r²SCAN+rVV10 run on hexagonal PaNb3O10 [P6/mmm] finished: bulk modulus = 223 GPa
r²SCAN run on tetragonal Sm5Ir2O12 [I4_1/a] finished: bulk modulus = 165 GPa
r²SCAN run on orthorhombic YBiTeO6 [P2_12_12_1] finished: bulk modulus = 89 GPa
PBEsol run on tetragonal dizirconium silicide [I4/mcm] finished: bulk modulus = 135 GPa
r²SCAN run on NdZn2Si2 [I4/mmm] finished: bulk modulus = 92 GPa
r²SCAN run on monoclinic BaZnI4 [P2_1/c] finished: bulk modulus = 15 GPa
r²SCAN+rVV10 run on triclinic (ClF2)(PF6) [P-1] finished: bulk modulus = 18 GPa
PBEsol run on orthorhombic HgThTeO6 [P2_12_12_1] finished: bulk modulus = 110 GPa
r²SCAN run on HfTi2TaN4 [P63/mmc] finished: bulk modulus = 299 GPa
r²SCAN run on zinc silicate-II finished: bulk modulus = 150 GPa
r²SCAN run on tetragonal FeNiSi4 [I4_1/amd] finished: bulk modulus = 188 GPa
r²SCAN run on tetragonal KNa4Ca4(AsO4)4F [I-4] finished: bulk modulus = 70 GPa